Relaxed structures from a DFT study of a Si dangling bond (backed by two Si and one O) near the interface of HfSiO4 on Si(001)

They can include metastable forms and reference structures, such as a clean host or a free molecule. Learned potentials proposed many of the starting structures, and made any amorphous part.

A reaction's end (H4Hf19O88Si123), relaxed in r2SCAN:
234
Lattice="10.8885 0 0 0 10.8885 0 -1.2979 0.0441 32.6726" pbc="T T T"
O 9.252 1.432 0.137
O 1.214 3.939 0.061
O 3.6 6.819 0.069
Si 0.26 5.226 0.45
Si 4.834 5.775 0.429
Si 5.634 10.247 0.437
Si 8.111 2.504 0.628
Si 7.441 8.652 0.615
Si 10.357 0.35 0.684
Si 2.29 2.886 0.742
Si 2.557 7.928 0.718
Si 9.337 4.183 1.728
Si 6.489 1.24 1.759
Si 6.461 6.875 1.786
Si 3.852 9.531 1.847
Si 3.854 4.152 1.897
Si 9.198 9.57 1.876
Si 1.051 1.414 2.038
Si 1.113 6.728 2.055
Si 5.2 2.687 3.146
Si 7.897 5.491 3.083
Si 10.567 8.174 3.217
Si 2.477 10.887 3.224
Si 7.863 0.026 3.273
Si 10.589 2.846 3.285
Si 5.134 8.152 3.274
Si 2.514 5.429 3.379
Si 6.573 4.087 4.493
Si 3.816 1.386 4.572
Si 9.233 1.423 4.597
Si 9.2 6.818 4.562
Si 1.091 9.525 4.564
Si 6.509 9.532 4.616
Si 1.09 4.101 4.681
Si 3.832 6.827 4.692
Si 10.623 0.03 5.913
Si 7.887 2.769 5.949
Si 5.227 5.428 5.939
Si 5.154 0.024 5.956
Si 2.453 2.709 5.98
Si 10.585 5.489 5.957
Si 2.433 8.197 5.982
Si 7.872 8.168 5.962
Si 1.082 1.355 7.334
Si 6.528 1.391 7.297
Si 3.833 4.092 7.298
Si 9.248 4.114 7.331
Si 1.063 6.835 7.317
Si 6.539 6.798 7.345
Si 9.264 9.547 7.278
Si 3.798 9.559 7.34
Si 7.897 0.014 8.633
Si 2.452 5.465 8.637
Si 2.437 0.012 8.713
Si -0.277 2.74 8.684
Si 5.183 2.744 8.666
Si 7.901 5.455 8.719
Si -0.283 8.194 8.671
Si 5.162 8.176 8.688
Si 3.83 1.396 10.026
Si 9.224 1.367 10.023
Si 1.113 4.115 10.022
Si 3.778 6.814 10.041
Si 6.559 9.545 10.024
Si 6.52 4.09 10.067
Si 9.265 6.838 10.055
Si 1.072 9.52 10.059
Si 5.194 0.028 11.367
Si 7.858 2.695 11.42
Si 2.503 2.782 11.378
Si -0.242 5.476 11.392
Si 5.148 5.468 11.405
Si 2.427 8.158 11.434
Si 7.9 8.187 11.419
Si -0.311 10.89 11.374
Si 1.128 1.364 12.618
Si 9.262 4.083 12.687
Si 3.852 9.548 12.706
Si 6.481 1.355 12.834
Si 3.833 4.122 12.826
Si 1.073 6.809 12.844
Si 6.511 6.824 12.759
Si 9.245 9.553 12.802
Si 2.472 0.038 13.985
Si -0.186 2.719 13.954
Si 7.871 5.401 14.044
Si 5.181 8.236 14.135
Si 5.153 2.747 14.241
Si 2.472 5.466 14.213
Si -0.304 8.197 14.192
Si 7.831 10.85 14.189
Si 9.248 1.476 15.263
Si 1.061 4.026 15.444
Si 9.094 6.833 15.435
Si 1.168 9.625 15.399
Si 3.667 1.378 15.505
Si 3.862 6.872 15.546
Si 6.595 4.092 15.567
Si 6.523 9.493 15.687
H 9.58 0.473 16.548
Si -0.499 5.308 16.585
Si 5.622 5.884 16.72
Si 8.334 2.995 16.799
Si 2.746 8.538 16.801
Si 4.904 10.798 16.825
Si 2.017 2.43 16.91
Si 7.326 7.547 16.893
Si 0.034 10.747 17.14
O 9.352 4.216 17.25
O 0.916 1.271 17.468
O 3.859 9.646 17.523
O 0.323 6.186 17.672
O 5.356 0.83 18.11
O 8.188 2.058 18.095
H 5.251 5.516 18.108
O 2.091 8.205 18.268
O 2.401 3.011 18.371
O 7.625 7.546 18.506
Hf 0.571 7.202 19.296
O 3.141 0.656 19.61
Si 4.773 1.013 19.604
O 9.891 8.567 19.801
O -0.345 0.482 19.856
Hf 3.19 9.426 19.881
Hf 8.81 1.748 19.962
Hf 1.502 2.112 19.962
O 9.801 5.905 20.003
O -0.13 3.28 20.138
O 4.147 7.744 20.099
O 5.078 2.461 20.228
O 4.309 5.059 20.247
O 7.483 0.41 20.305
O 1.922 6.285 20.324
O 1.255 9.25 20.306
O 8.308 3.664 20.445
Hf 8.23 7.301 20.373
Si -0.25 9.86 20.504
O 5.184 10.547 20.47
Si 9.704 4.41 20.716
Si 3.495 6.383 20.736
Si 4.222 3.631 21.004
O 2.683 3.178 21.088
O 7.581 9.003 21.277
Si 6.602 10.374 21.445
O 7.027 6.238 21.663
O 1.374 0.964 21.88
O 3.148 9.767 22.044
O 9.313 1.677 22.106
O -0.629 9.917 22.071
O 9.945 4.746 22.293
O 3.6 6.576 22.318
O 9.273 7.373 22.361
O 4.885 3.892 22.496
O 5.716 9.256 22.609
Si 2.652 0.306 22.705
O 6.898 0.576 22.66
O 3.827 1.357 22.911
Si 8.003 1.679 23.126
Si 9.643 6.044 23.228
Hf 7.325 8.016 23.2
Hf -0.193 0.412 23.312
Hf 6.533 5.052 23.328
Hf 4.11 8.2 23.321
O 7.314 3.118 23.37
O 5.716 6.976 23.903
O 2.061 8.002 24.018
O 8.231 5.901 24.061
O 1.841 10.912 24.096
Hf 4.565 2.685 24.192
O 0.026 6.19 24.191
O 8.893 1.007 24.353
O 7.824 9.151 24.667
Si 1.329 6.825 24.883
O 5.668 1.311 25.016
O -0.243 10.034 24.952
O 5.608 4.39 25.168
O 2.43 5.673 25.212
O 3.96 9.215 25.164
O 3.002 3.12 25.321
Hf 1.734 9.441 25.719
Hf 8.855 10.331 25.796
Si 2.52 4.394 26.203
O 0.955 7.688 26.203
Si 5.903 1.102 26.579
Si 4.522 9.27 26.688
O 7.44 0.688 26.919
O 1.062 4.279 26.93
O -1.059 1.184 26.95
O 5.648 8.165 27.059
O 5.057 10.731 27.079
Hf 5.705 4.425 27.208
O 1.201 10.635 27.216
O 5.615 2.497 27.305
O 3.581 4.613 27.443
O 8.98 9.18 27.403
O 3.156 9.103 27.525
O 7.624 4.717 27.731
Si 0.205 0.782 27.818
O 1.131 2.019 28.395
O 5.187 6.145 28.64
Si 5.799 7.652 28.617
Hf 8.404 1.101 28.678
Hf 0.598 4.098 28.777
O 9.567 3.211 28.886
Si 8.472 8.895 28.902
Si 8.645 4.604 28.982
O 7.384 7.681 28.991
O 3.54 0.848 29.057
O -0.924 5.615 29.053
O -0.591 0.306 29.183
O 5.249 3.81 29.546
O 7.838 10.27 29.466
Si 2.312 1.699 29.574
O 1.619 5.72 29.636
O 4.907 8.569 29.585
Hf 3.679 5.047 29.695
Hf 3.348 9.78 29.658
O 7.173 2.079 29.786
O -1.087 8.511 29.819
O 2.408 3.312 29.891
O 1.616 8.775 29.922
O 7.722 4.558 30.326
Si 6.548 3.405 30.429
Hf 0.178 7.019 30.392
O 1.579 0.671 30.604
Hf 0.197 10.102 30.735
O 3.982 5.389 31.584
O 3.852 10.263 31.559
O -0.945 6.099 31.718
H 6.57 8.292 31.92
O 6.118 3.197 31.965
O -1.038 10.792 32.043
O 0.407 8.426 32.056
H 1.697 2.225 32.325

A reaction's end (H4Hf19O88Si123), relaxed in r2SCAN:
234
Lattice="10.8885 0 0 0 10.8885 0 -1.2979 0.0441 32.6726" pbc="T T T"
O 9.248 1.434 0.137
O 1.208 3.942 0.061
O 3.595 6.821 0.067
Si 4.829 5.778 0.43
Si 5.63 10.251 0.439
Si 0.254 5.229 0.451
Si 8.107 2.507 0.628
Si 7.436 8.656 0.617
Si 10.354 0.353 0.684
Si 2.284 2.889 0.743
Si 2.553 7.931 0.72
Si 9.331 4.188 1.727
Si 6.484 1.245 1.76
Si 6.455 6.879 1.787
Si 3.846 9.536 1.847
Si 3.848 4.156 1.897
Si 9.193 9.575 1.876
Si 1.044 1.418 2.04
Si 1.107 6.732 2.055
Si 5.194 2.691 3.146
Si 7.891 5.495 3.083
Si 10.561 8.178 3.217
Si 2.47 10.891 3.225
Si 7.859 0.031 3.274
Si 10.582 2.852 3.285
Si 5.128 8.156 3.275
Si 2.509 5.434 3.379
Si 6.566 4.092 4.493
Si 3.809 1.391 4.572
Si 9.227 1.43 4.597
Si 9.194 6.823 4.561
Si 1.083 9.53 4.565
Si 6.503 9.538 4.616
Si 1.083 4.107 4.681
Si 3.825 6.833 4.692
Si 10.615 0.037 5.913
Si 7.88 2.774 5.95
Si 5.22 5.434 5.938
Si 5.148 0.029 5.956
Si 2.446 2.715 5.978
Si 10.578 5.495 5.957
Si 2.426 8.202 5.982
Si 7.865 8.174 5.961
Si 1.076 1.361 7.334
Si 6.52 1.398 7.298
Si 3.824 4.099 7.296
Si 9.241 4.12 7.331
Si 1.055 6.842 7.318
Si 6.532 6.804 7.344
Si 3.791 9.565 7.339
Si 9.253 9.557 7.277
Si 7.884 0.021 8.637
Si 2.444 5.47 8.636
Si 2.433 0.021 8.714
Si -0.285 2.744 8.681
Si 5.173 2.752 8.666
Si 7.893 5.462 8.717
Si -0.292 8.209 8.665
Si 5.153 8.182 8.687
Si 3.826 1.404 10.03
Si 9.215 1.374 10.023
Si 1.106 4.116 10.018
Si 3.771 6.819 10.04
Si 9.254 6.855 10.044
Si 6.543 9.552 10.03
Si 6.511 4.096 10.064
Si 1.064 9.531 10.057
Si 5.185 0.039 11.381
Si 7.849 2.703 11.417
Si 2.494 2.784 11.382
Si -0.252 5.491 11.368
Si 5.14 5.474 11.405
Si 2.42 8.169 11.429
Si 7.887 8.193 11.419
Si -0.318 10.898 11.375
Si 1.103 1.383 12.629
Si 9.247 4.119 12.66
Si 3.831 9.56 12.717
Si 6.488 1.357 12.845
Si 3.829 4.125 12.826
Si 1.068 6.807 12.823
Si 6.494 6.834 12.763
Si 9.231 9.561 12.8
Si -0.23 2.759 13.928
Si 2.44 0.044 14.002
Si 7.853 5.404 14.041
Si 5.168 8.249 14.141
Si 5.152 2.748 14.239
Si 2.468 5.478 14.204
Si -0.322 8.176 14.165
Si 7.848 10.867 14.21
Si 9.317 1.452 15.293
Si 1.054 4.04 15.419
Si 9.086 6.825 15.433
Si 1.151 9.568 15.402
Si 3.666 1.383 15.506
Si 3.856 6.875 15.55
Si 6.603 4.077 15.575
Si 6.521 9.498 15.687
Si -0.13 0.197 16.607
Si -0.5 5.304 16.585
Si 5.622 5.878 16.714
Si 8.357 2.969 16.795
Si 2.735 8.53 16.824
Si 4.895 10.793 16.826
Si 2.011 2.448 16.888
Si 7.32 7.547 16.89
O 9.361 4.205 17.252
O 0.897 1.277 17.376
O 3.847 9.643 17.527
H 9.98 10.336 17.623
O 0.32 6.184 17.674
O 5.352 0.822 18.112
O 8.201 2.043 18.099
H 5.247 5.522 18.105
O 2.068 8.212 18.286
O 2.374 2.986 18.371
O 7.624 7.54 18.503
Hf 0.574 7.17 19.314
O 3.143 0.645 19.62
Si 4.775 1.002 19.608
O -0.322 0.454 19.838
O 9.904 8.566 19.774
Hf 3.187 9.418 19.893
Hf 8.83 1.725 19.957
Hf 1.508 2.1 19.979
O 9.803 5.888 20.008
O -0.124 3.265 20.146
O 4.147 7.734 20.091
O 5.082 2.449 20.233
O 7.502 0.388 20.302
O 4.326 5.048 20.252
O 1.937 6.254 20.326
O 1.262 9.218 20.345
O 8.313 3.64 20.448
Hf 8.233 7.292 20.368
Si -0.239 9.846 20.51
O 5.193 10.539 20.473
Si 9.704 4.391 20.721
Si 3.508 6.372 20.736
Si 4.233 3.621 21.01
O 2.692 3.171 21.093
O 7.59 8.99 21.275
Si 6.613 10.365 21.443
O 7.035 6.227 21.659
O 1.378 0.95 21.887
O 9.327 1.664 22.106
O 3.162 9.762 22.054
O -0.636 9.907 22.072
O 9.948 4.733 22.297
O 3.613 6.573 22.317
O 9.286 7.363 22.351
O 4.893 3.882 22.502
O 5.728 9.248 22.61
Si 2.659 0.297 22.715
O 6.906 0.574 22.654
O 3.828 1.354 22.919
Si 8.013 1.672 23.122
Si 9.652 6.036 23.225
Hf 7.338 8.006 23.2
Hf -0.189 0.398 23.316
Hf 6.543 5.042 23.329
Hf 4.123 8.194 23.327
O 7.331 3.114 23.369
O 5.728 6.968 23.904
O 2.072 7.995 24.021
O 8.24 5.902 24.058
O 1.845 10.903 24.104
Hf 4.566 2.681 24.199
O 0.036 6.184 24.185
O 8.898 0.998 24.352
O 7.833 9.144 24.665
Si 1.337 6.819 24.882
O 5.673 1.306 25.016
O -0.24 10.023 24.956
O 5.615 4.384 25.168
O 2.437 5.665 25.21
O 3.968 9.211 25.166
O 3.003 3.113 25.328
Hf 1.74 9.433 25.726
Hf 8.858 10.324 25.798
Si 2.522 4.39 26.206
O 0.96 7.678 26.203
Si 5.906 1.098 26.58
Si 4.527 9.267 26.691
O 7.443 0.684 26.919
O -1.056 1.179 26.95
O 1.063 4.279 26.932
O 5.654 8.164 27.064
O 5.06 10.729 27.083
Hf 5.707 4.423 27.211
O 1.203 10.63 27.219
O 5.618 2.495 27.304
O 3.583 4.611 27.444
O 8.979 9.174 27.405
O 3.159 9.099 27.525
O 7.625 4.716 27.733
Si 0.208 0.778 27.819
O 1.133 2.017 28.394
O 5.187 6.144 28.643
Si 5.801 7.651 28.622
Hf 8.406 1.1 28.678
Hf 0.599 4.096 28.779
O 9.568 3.209 28.886
Si 8.473 8.893 28.905
Si 8.646 4.602 28.984
O 7.385 7.679 28.999
O 3.541 0.846 29.056
O -0.923 5.613 29.055
O -0.59 0.304 29.184
O 5.25 3.809 29.544
O 7.839 10.269 29.466
Si 2.314 1.697 29.574
O 1.619 5.718 29.638
O 4.908 8.568 29.587
Hf 3.679 5.047 29.697
Hf 3.349 9.779 29.662
O 7.173 2.077 29.785
O -1.085 8.511 29.82
O 2.409 3.31 29.891
O 1.616 8.774 29.924
O 7.723 4.556 30.328
Si 6.549 3.404 30.428
Hf 0.179 7.019 30.394
O 1.58 0.67 30.604
Hf 0.197 10.103 30.738
O 3.979 5.391 31.586
O 3.85 10.264 31.561
O -0.948 6.102 31.718
H 6.563 8.295 31.921
O 6.114 3.197 31.963
O -1.04 10.796 32.042
O 0.403 8.428 32.057
H 1.688 2.228 32.325

A reaction's end (H4Hf19O88Si123), relaxed in r2SCAN:
234
Lattice="10.8885 0 0 0 10.8885 0 -1.2979 0.0441 32.6726" pbc="T T T"
O 9.25 1.434 0.137
O 1.209 3.942 0.06
O 3.597 6.821 0.067
Si 0.256 5.23 0.449
Si 4.831 5.778 0.429
Si 5.631 10.251 0.439
Si 8.109 2.507 0.627
Si 7.437 8.656 0.618
Si 10.355 0.353 0.684
Si 2.285 2.89 0.742
Si 2.555 7.931 0.719
Si 9.332 4.188 1.727
Si 6.485 1.245 1.76
Si 6.456 6.879 1.787
Si 3.847 9.536 1.848
Si 3.85 4.156 1.898
Si 9.194 9.575 1.877
Si 1.047 1.419 2.039
Si 1.108 6.732 2.055
Si 5.195 2.691 3.146
Si 7.892 5.495 3.083
Si 10.563 8.178 3.217
Si 2.471 10.891 3.225
Si 7.86 0.031 3.274
Si 10.584 2.852 3.284
Si 5.129 8.156 3.275
Si 2.51 5.434 3.38
Si 6.567 4.092 4.494
Si 3.81 1.391 4.573
Si 9.229 1.431 4.596
Si 9.194 6.823 4.561
Si 1.085 9.53 4.564
Si 6.504 9.538 4.616
Si 1.084 4.107 4.681
Si 3.827 6.833 4.692
Si 10.617 0.037 5.913
Si 7.881 2.775 5.949
Si 5.221 5.434 5.939
Si 5.149 0.03 5.956
Si 2.446 2.715 5.98
Si 10.579 5.495 5.956
Si 2.427 8.203 5.982
Si 7.866 8.174 5.962
Si 1.078 1.359 7.335
Si 6.521 1.399 7.297
Si 3.825 4.1 7.298
Si 9.242 4.12 7.331
Si 1.055 6.843 7.317
Si 6.533 6.804 7.345
Si 3.792 9.565 7.34
Si 9.252 9.559 7.278
Si 7.882 0.021 8.639
Si 2.444 5.473 8.636
Si 2.437 0.02 8.717
Si -0.285 2.741 8.681
Si 5.175 2.752 8.667
Si 7.894 5.462 8.719
Si -0.291 8.21 8.664
Si 5.155 8.182 8.689
Si 3.833 1.401 10.034
Si 9.213 1.374 10.025
Si 1.108 4.114 10.013
Si 3.772 6.822 10.042
Si 9.257 6.857 10.043
Si 6.541 9.553 10.034
Si 6.512 4.096 10.066
Si 1.065 9.531 10.058
Si 5.186 0.036 11.396
Si 7.846 2.701 11.422
Si 2.499 2.785 11.377
Si -0.251 5.486 11.361
Si 5.141 5.475 11.405
Si 2.42 8.171 11.433
Si 7.89 8.196 11.418
Si -0.318 10.898 11.374
Si 1.098 1.396 12.618
Si 9.247 4.119 12.657
Si 3.816 9.566 12.735
Si 3.832 4.121 12.825
Si 1.073 6.796 12.818
Si 6.492 6.842 12.758
Si 9.232 9.565 12.8
Si 6.495 1.352 12.863
Si -0.227 2.765 13.924
Si 2.423 0.076 14.014
Si 7.851 5.408 14.031
Si -0.326 8.163 14.149
Si 5.17 8.254 14.144
Si 5.142 2.742 14.249
Si 2.474 5.472 14.206
Si 7.872 10.871 14.232
Si 9.38 1.429 15.305
Si 1.054 4.037 15.418
Si 9.083 6.827 15.427
Si 1.193 9.51 15.355
Si 3.647 1.384 15.533
Si 3.88 6.854 15.548
Si 6.61 4.07 15.562
Si 6.531 9.499 15.688
Si -0.497 5.313 16.573
Si 5.643 5.862 16.718
H 0.276 9.848 16.725
Si 8.373 2.971 16.768
Si 2.767 8.506 16.815
Si 4.902 10.79 16.826
Si 1.986 2.455 16.916
Si 7.323 7.547 16.892
Si -0.462 0.326 17.106
O 9.363 4.214 17.236
O 0.86 1.323 17.494
O 3.864 9.63 17.524
O 0.319 6.194 17.663
O 5.361 0.82 18.111
O 8.206 2.073 18.095
H 5.259 5.504 18.106
O 2.066 8.219 18.268
O 2.403 3.018 18.375
O 7.628 7.541 18.504
Hf 0.575 7.176 19.304
O 3.145 0.646 19.607
Si 4.778 1.003 19.605
O 9.904 8.565 19.784
O -0.315 0.46 19.87
Hf 3.191 9.419 19.889
Hf 8.82 1.732 19.961
Hf 1.508 2.099 19.958
O 9.805 5.89 20.003
O -0.127 3.264 20.137
O 4.148 7.733 20.076
O 5.085 2.449 20.231
O 4.326 5.048 20.248
O 7.49 0.399 20.302
O 1.937 6.256 20.312
O 1.264 9.216 20.336
Hf 8.235 7.294 20.369
O 8.312 3.645 20.453
Si -0.235 9.84 20.52
O 5.189 10.538 20.472
Si 9.707 4.393 20.718
Si 3.508 6.373 20.726
Si 4.23 3.62 21.005
O 2.691 3.166 21.086
O 7.591 8.995 21.275
Si 6.609 10.365 21.444
O 7.035 6.23 21.658
O 1.382 0.955 21.887
O 3.16 9.762 22.049
O 9.322 1.662 22.104
O -0.626 9.9 22.083
O 9.953 4.735 22.293
O 3.61 6.58 22.307
O 9.284 7.362 22.352
O 4.891 3.884 22.498
O 5.726 9.246 22.607
Si 2.66 0.299 22.711
O 6.906 0.569 22.657
O 3.834 1.351 22.916
Si 8.011 1.67 23.123
Si 9.652 6.035 23.224
Hf 7.336 8.007 23.199
Hf -0.185 0.403 23.316
Hf 6.541 5.042 23.325
Hf 4.12 8.194 23.324
O 7.327 3.112 23.367
O 5.726 6.967 23.902
O 2.071 7.996 24.02
O 8.24 5.897 24.056
O 1.849 10.903 24.102
Hf 4.569 2.682 24.195
O 0.035 6.184 24.187
O 8.9 1.001 24.352
O 7.835 9.144 24.663
Si 1.336 6.82 24.882
O 5.675 1.307 25.015
O -0.236 10.028 24.957
O 5.616 4.385 25.166
O 2.437 5.666 25.209
O 3.969 9.212 25.165
O 3.006 3.114 25.325
Hf 1.741 9.435 25.724
Hf 8.859 10.325 25.797
Si 2.524 4.39 26.204
O 0.961 7.681 26.203
Si 5.908 1.099 26.579
Si 4.529 9.268 26.69
O 7.445 0.684 26.918
O -1.055 1.179 26.949
O 1.065 4.278 26.93
O 5.656 8.165 27.062
O 5.06 10.73 27.081
Hf 5.709 4.424 27.208
O 1.206 10.63 27.22
O 5.621 2.495 27.304
O 3.585 4.611 27.442
O 8.982 9.175 27.403
O 3.161 9.099 27.524
O 7.627 4.717 27.731
Si 0.209 0.778 27.819
O 1.134 2.018 28.394
O 5.189 6.144 28.641
Si 5.803 7.651 28.619
Hf 8.408 1.101 28.677
Hf 0.601 4.097 28.777
O 9.57 3.21 28.884
Si 8.475 8.893 28.903
Si 8.648 4.603 28.982
O 7.387 7.679 28.996
O 3.541 0.847 29.058
O -0.921 5.614 29.054
O -0.589 0.305 29.183
O 5.252 3.809 29.544
O 7.841 10.269 29.464
Si 2.314 1.698 29.575
O 1.622 5.719 29.636
O 4.91 8.568 29.586
Hf 3.682 5.047 29.695
Hf 3.351 9.779 29.66
O 7.175 2.077 29.785
O -1.084 8.511 29.819
O 2.411 3.311 29.89
O 1.618 8.776 29.923
O 7.725 4.556 30.326
Si 6.55 3.404 30.428
Hf 0.181 7.02 30.393
O 1.579 0.673 30.606
Hf 0.198 10.104 30.738
O 3.981 5.391 31.585
O 3.852 10.263 31.56
O -0.945 6.102 31.717
H 6.565 8.296 31.922
O 6.116 3.197 31.962
O -1.04 10.795 32.042
O 0.406 8.429 32.056
H 1.694 2.229 32.326

A reaction's end (H4Hf19O88Si123), relaxed in HSE06:
234
Lattice="10.8885 0 0 0 10.8885 0 -1.2979 0.0441 32.6726" pbc="T T T"
O 1.197 3.94 0.101
O 3.597 6.819 0.101
O 9.252 1.429 0.165
Si 4.826 5.774 0.448
Si 0.248 5.228 0.476
Si 5.625 10.248 0.464
Si 8.11 2.501 0.641
Si 7.428 8.658 0.65
Si 10.352 0.346 0.71
Si 2.551 7.927 0.736
Si 2.276 2.889 0.77
Si 9.327 4.184 1.745
Si 6.484 1.242 1.774
Si 6.45 6.875 1.807
Si 3.845 4.155 1.917
Si 3.843 9.53 1.868
Si 9.186 9.575 1.903
Si 1.041 1.415 2.063
Si 1.103 6.733 2.074
Si 7.888 5.492 3.098
Si 5.193 2.688 3.158
Si 10.557 8.177 3.235
Si 2.469 10.887 3.242
Si 7.853 0.032 3.292
Si 10.578 2.85 3.301
Si 5.124 8.152 3.29
Si 2.506 5.433 3.395
Si 6.564 4.089 4.504
Si 3.809 1.388 4.583
Si 9.223 1.43 4.61
Si 9.19 6.819 4.574
Si 1.081 9.528 4.578
Si 6.499 9.535 4.627
Si 1.081 4.106 4.691
Si 3.822 6.831 4.706
Si 10.613 0.036 5.92
Si 5.218 5.431 5.945
Si 5.146 0.027 5.964
Si 2.444 2.712 5.984
Si 7.877 2.774 5.96
Si 10.576 5.492 5.964
Si 2.423 8.2 5.992
Si 7.863 8.171 5.969
Si 1.075 1.359 7.337
Si 6.518 1.396 7.302
Si 3.822 4.096 7.299
Si 9.239 4.118 7.336
Si 1.052 6.839 7.322
Si 6.53 6.801 7.348
Si 3.788 9.563 7.345
Si 9.251 9.555 7.28
Si 7.883 0.018 8.636
Si 2.443 5.468 8.635
Si 2.431 0.019 8.715
Si -0.285 2.741 8.681
Si 5.171 2.75 8.666
Si 7.891 5.46 8.718
Si -0.293 8.207 8.665
Si 5.152 8.18 8.687
Si 3.823 1.402 10.027
Si 9.215 1.372 10.019
Si 1.106 4.113 10.013
Si 3.77 6.818 10.036
Si 9.254 6.854 10.04
Si 6.542 9.55 10.024
Si 6.509 4.093 10.061
Si 1.062 9.529 10.054
Si 5.185 0.038 11.37
Si 7.848 2.7 11.409
Si 2.494 2.783 11.376
Si -0.251 5.488 11.357
Si 5.14 5.473 11.397
Si 2.42 8.167 11.421
Si 7.886 8.192 11.411
Si -0.32 10.896 11.369
Si 1.103 1.381 12.618
Si 9.247 4.118 12.646
Si 3.833 9.559 12.703
Si 6.485 1.354 12.833
Si 3.83 4.124 12.816
Si 1.069 6.802 12.809
Si 6.494 6.833 12.752
Si 9.229 9.559 12.789
Si -0.232 2.76 13.911
Si 2.445 0.044 13.986
Si 7.854 5.402 14.024
Si -0.322 8.172 14.143
Si 5.17 8.249 14.124
Si 5.154 2.748 14.225
Si 2.47 5.477 14.189
Si 7.842 10.862 14.195
Si 9.31 1.45 15.27
Si 1.055 4.039 15.399
Si 9.086 6.824 15.412
Si 1.154 9.561 15.371
Si 3.669 1.384 15.489
Si 3.86 6.878 15.528
Si 6.608 4.076 15.556
Si 6.518 9.493 15.673
Si -0.131 0.19 16.564
Si -0.5 5.306 16.561
Si 5.629 5.88 16.688
Si 8.36 2.967 16.777
Si 2.737 8.533 16.803
Si 4.893 10.793 16.812
Si 2.005 2.439 16.863
Si 7.326 7.545 16.873
O 9.362 4.204 17.214
O 0.9 1.263 17.315
O 3.841 9.648 17.507
H 9.989 10.336 17.592
O 0.307 6.183 17.659
O 5.348 0.815 18.103
O 8.212 2.057 18.091
H 5.245 5.518 18.073
O 2.072 8.212 18.262
O 2.351 2.967 18.351
O 7.639 7.536 18.484
Hf 0.586 7.169 19.291
O 3.153 0.651 19.619
Si 4.784 1.005 19.601
O -0.323 0.453 19.825
O 9.918 8.563 19.764
Hf 8.833 1.73 19.949
Hf 3.196 9.424 19.881
Hf 1.523 2.111 19.985
O 9.814 5.89 20.006
O 4.15 7.74 20.064
O 5.087 2.455 20.218
O -0.116 3.264 20.151
O 7.5 0.4 20.302
O 4.341 5.058 20.251
O 1.952 6.259 20.301
O 1.271 9.224 20.319
O 8.329 3.645 20.445
Hf 8.244 7.296 20.354
Si -0.228 9.847 20.494
O 5.199 10.546 20.469
Si 9.716 4.395 20.719
Si 3.517 6.383 20.719
Si 4.249 3.629 21.002
O 2.71 3.184 21.084
O 7.591 8.992 21.262
Si 6.62 10.369 21.437
O 7.056 6.235 21.658
O 1.385 0.956 21.882
O 3.167 9.77 22.047
O 9.328 1.658 22.102
O -0.617 9.908 22.053
O 9.958 4.74 22.291
O 3.618 6.603 22.296
O 9.291 7.367 22.341
O 4.907 3.883 22.495
O 5.737 9.25 22.604
Si 2.66 0.3 22.71
O 6.916 0.568 22.653
O 3.819 1.361 22.93
Si 8.019 1.669 23.12
Si 9.66 6.044 23.214
Hf 7.346 8.008 23.186
Hf -0.188 0.395 23.306
Hf 6.56 5.042 23.324
Hf 4.132 8.202 23.329
O 7.341 3.11 23.364
O 5.737 6.968 23.887
O 8.252 5.906 24.049
O 2.088 7.991 24.032
O 1.839 10.898 24.089
Hf 4.563 2.692 24.2
O 0.044 6.193 24.171
O 8.906 0.996 24.347
O 7.854 9.131 24.66
Si 1.336 6.822 24.885
O -0.241 10.033 24.95
O 5.665 1.32 25.022
O 5.625 4.386 25.163
O 2.426 5.667 25.227
O 3.962 9.216 25.177
O 3.007 3.127 25.331
Hf 1.733 9.439 25.721
Hf 8.856 10.32 25.797
Si 2.522 4.392 26.217
O 0.949 7.688 26.194
Si 5.905 1.104 26.58
Si 4.512 9.282 26.704
O 7.437 0.675 26.918
O 1.072 4.269 26.947
O -1.068 1.175 26.965
O 5.632 8.176 27.078
O 5.049 10.744 27.082
Hf 5.71 4.428 27.212
O 1.192 10.644 27.204
O 5.634 2.502 27.305
O 3.589 4.612 27.449
O 8.975 9.181 27.414
O 3.147 9.119 27.535
O 7.625 4.721 27.741
Si 0.199 0.775 27.828
O 1.119 2.012 28.412
O 5.18 6.146 28.648
Si 5.785 7.655 28.63
Hf 8.401 1.095 28.68
Hf 0.592 4.092 28.788
O 9.562 3.207 28.886
Si 8.467 8.894 28.91
Si 8.642 4.595 28.989
O 7.369 7.691 28.999
O 3.523 0.842 29.084
O -0.927 5.602 29.072
O -0.595 0.298 29.191
O 7.841 10.268 29.474
Si 2.295 1.692 29.593
O 5.252 3.814 29.559
O 4.89 8.561 29.599
Hf 3.676 5.039 29.712
O 1.61 5.711 29.653
Hf 3.34 9.779 29.689
O 7.173 2.077 29.786
O -1.096 8.503 29.83
O 2.399 3.305 29.896
O 1.603 8.784 29.938
O 7.723 4.549 30.332
Si 6.551 3.398 30.436
Hf 0.166 7.011 30.411
O 1.562 0.67 30.623
Hf 0.181 10.098 30.754
O 3.964 5.385 31.602
O 3.845 10.26 31.587
O -0.947 6.094 31.742
O 6.127 3.187 31.971
H 6.559 8.301 31.956
O 0.408 8.418 32.067
O -1.043 10.78 32.074
H 1.673 2.233 32.344
